HSE12s+SOC run on TaNbC2 (space group R3m), (11-20) surface, 7.7 Å film finished: work function = 4.02 eV
PBEsol run on TiAlNb2C4 (space group C2/m), (010) surface, 6.2 Å film finished: work function = 3.99 eV
LDA run on ordered Zr0.5Ti0.5NiGe (space group R3m), (11-20)-oriented surface, 8.1 Å slab (remark: doubtful) finished: work function = 4.16 eV
r2SCAN+D3(BJ)-ATM run on Sb3Se2Te2 (space group C2/m), (110)-oriented surface, 12.2 Å slab finished: work function = 4.23 eV
PBEsol run on CoCuNiTi (space group P4mm), (110)-oriented surface, 8.4 Å slab finished: work function = 4.60 eV
HISS run on AlGaPd (space group I4mm), (100)-oriented surface, 8.3 Å slab finished: work function = 4.76 eV
HSE06 run on NbRh (space group Pmma), (100)-oriented surface, 6.8 Å slab finished: work function = 4.50 eV
rVV10 run on In3Se4 (space group R-3m), freestanding sheet, 1 layer thick finished: work function = 5.28 eV
PBEsol run on GePd4 (space group Cmmm), (100)-oriented surface, 8.0 Å slab finished: work function = 4.73 eV
HSE06 run on Cu7Zn2Ga2 (space group Imm2), (010) surface, 10.8 Å film finished: work function = 4.25 eV
PBEsol run on BeHfSi (space group P6_3/mmc), (11-20)-oriented surface, 9.2 Å slab finished: work function = 4.68 eV
HSE06 run on ScIrAl2 (space group Cmcm), (001) surface, 14.0 Å film finished: work function = 4.02 eV